First-principles data

Lu2TeO6 (lutetium tellurate) (P4_2/mnm, no. 136) by MPB, on r2SCAN with the gap of HSE06 -> min. wavelength for anomalous dispersion (negative β2) in a waveguide 577 nm
K2Sr2Si2O7 (P-31m, no. 162) by MPB, on r2SCAN with the gap of HSE06 -> min. wavelength for anomalous dispersion (negative β2) in a waveguide 638 nm
ilmenite cadmium titanate (R-3, no. 148) by MPB, on r2SCAN with the gap of HSE06 -> min. wavelength for anomalous dispersion (negative β2) in a waveguide 610 nm
Sr5Mo2N7 (P-1, no. 2) by MPB, on r2SCAN+rVV10 with the gap of HSE06 -> min. wavelength for anomalous dispersion (negative β2) in a waveguide 824 nm
YSb3Se6 (P2_1/m, no. 11) by MPB, on r2SCAN+rVV10 with the gap of HSE06 (remark: the shortest wavelength that was tried) -> min. wavelength for anomalous dispersion (negative β2) in a waveguide 1125 nm
MgZr(BO3)2 (R-3, no. 148) by MPB, on r2SCAN with the gap of HSE06 -> min. wavelength for anomalous dispersion (negative β2) in a waveguide 580 nm
CaGe(BO3)2 (R-3, no. 148) by MPB, on r2SCAN with the gap of HSE06 -> min. wavelength for anomalous dispersion (negative β2) in a waveguide 556 nm
KMgBi (P4/nmm, no. 129) by MPB, on r2SCAN+rVV10 with the gap of HSE06 -> min. wavelength for anomalous dispersion (negative β2) in a waveguide 1428 nm
AlAs (aluminum arsenide) by MPB, on r2SCAN with the gap of HSE06 -> min. wavelength for anomalous dispersion (negative β2) in a waveguide 660 nm
LiSrN (P4_2/mmc, no. 131) by MPB, on r2SCAN+rVV10 with the gap of HSE06 (remark: the shortest wavelength that was tried) -> min. wavelength for anomalous dispersion (negative β2) in a waveguide 1196 nm
Li5ReN4 (Pmmn, no. 59) by MPB, on r2SCAN+rVV10 with the gap of HSE06 -> min. wavelength for anomalous dispersion (negative β2) in a waveguide 704 nm
ordered PbZr0.5Ti0.5O3 (P4mm, no. 99) by MPB, on r2SCAN with the gap of HSE06 -> min. wavelength for anomalous dispersion (negative β2) in a waveguide 627 nm